Compound & Symmetry & Functional & Remark & Net moment [μB per atom] & experiment \\
\hline
HoPd2Si2 & I4/mmm & r2SCAN & 4f moments left out & 0.00 & - \\
AgTaCl7 & C2/m & r2SCAN+rVV10 & - & 0.00 & - \\
CaPa2As4 & I-42d & r2SCAN & - & 0.00 & - \\
LaGe2 & P-3m1 & PBE & - & 0.00 & - \\
RbBi3O4I2 & Amm2 & r2SCAN & - & 0.00 & - \\
B2P3 & Cm & r2SCAN+rVV10 & - & 0.00 & - \\
Li9Mn2P4H & I4/m & r2SCAN+rVV10 & - & 0.00 & - \\
Rb2LaUSe4 & P2/m & PBE & - & 0.38 & - \\
NaLa4NiO8 & C2/m & r2SCAN+U & - & 0.00 & - \\
FrBaCrF5 & I4/mmm & r2SCAN+U+rVV10 & - & 0.00 & - \\
famatinite-type Cu3AsSe4 & - & HSE06 & - & 0.00 & - \\
MgZnS2 & R-3m & r2SCAN+rVV10 & - & 0.00 & - \\
NiTh2N3 & Immm & r2SCAN & the magnetic order is undecided & 0.00 & - \\
erniggliite (Tl2SnAs2S6) & - & r2SCAN+rVV10 & - & 0.00 & - \\
CsErCdTe3 & Cmcm & r2SCAN & 4f moments left out & 0.00 & - \\
CrO2 & Pmmn & PBE & - & 0.67 & CrO2 (P42/mnm): saturation moment per atom 0.677 μB (0 K) \\